Simulation summary

α-cristobalite SiO2(101) with 4.9 single silanols per nm², reaction Zr-O-H* + SiH3(NiPr2) → Zr-O-SiH3* + HNiPr2 (next cycle's ligand exchange; following O-H* + ZrCl4 → O-ZrCl3* + HCl and then O-ZrCl3* + H2O → O-ZrCl2(OH)* + HCl and then O-ZrCl2(OH)* + H2O → O-ZrCl(OH)2* + HCl and then O-ZrCl(OH)2* + H2O → O-Zr(OH)3* + HCl; the grafted Zr is bonded to one O and one OH of the surface), 1.63 nm² cell by HSE06-D3(BJ)//r²SCAN+rVV10 (remark: not checked against measurements) -> reactant adsorption energy (negative if bound) -0.98 eV, energy of the separated products relative to the separated reactants -0.80 eV
F/NH-terminated β-Si3N4(0001) (6.0 F/nm², 6.0 NH/nm²), etch step (*N)2SiF2 + Cl(g) → (*N)SiClF2 + *N• (Cl• breaking the Si-N back bond, from the Si side; once the site has reacted with 1 HF; the site also has a dative bond to *NH2), 1.50 nm² cell by HSE06-D3(BJ)//r²SCAN+rVV10 with a ωB97M-V cluster correction (remark: not checked against measurements; the gas has taken charge in one state, which semilocal DFT tends to put too low; without the halogen atom's spin-orbit coupling) -> adsorption energy before reaction (negative if bound) 0.04 eV